Calculations on SiTe3 [P41] with r²SCAN+rVV10 yield an average volume per atom of 33.0 Å³/atom. With r2SCAN meta-GGA, we obtain for Ca2La4Ni3N6 [I4mm] an elastic modulus of 133 GPa. Calculations on Ga2O(CN2)2 [P-3] with r²SCAN+rVV10 yield a formation energy of -0.41 eV per atom. Calculations on AgRuTaO5 [P21/c] with r2SCAN meta-GGA yield an average volume per atom of 11.8 Å³/atom. With r2SCAN meta-GGA, we obtain for SrScAlTiO6 [R3] a magnetic moment of 0.00 μB/atom. Calculations on TlIn3Al4Se8 [P-1] with r²SCAN+rVV10 yield a volumetric mass density of 5.25 g/cm3, a decomposition energy (negative if stable) of 16 meV per atom, a cohesion energy of 3.76 eV per atom and a Fermi-level density of states of 0.07 per eV per atom. With HSE06 hybrid DFT, we obtain for KAlSiAs2 [P6_3mc] a theoretical energy band gap of 1.05 eV. With r²SCAN+rVV10, we obtain for HfWO5 [Pnma] a formation energy of -2.92 eV per atom.